## InGaZnO4 (amorphous, quench rate = 270 K/ps), Zn atom (neighbours O at 1.92, 1.97, 1.97 and 1.97 Å; nearest metal Zn at 2.98 Å), quenched sample no. 2, free of defects
HSE06 ΔSCF on r2SCAN geometries results
remark: not checked against measurements; a learned potential made the glass
core-electron binding energy shift ΔCEBE of Zn 2p from the Zn mean in the defect-free film: -0.49 eV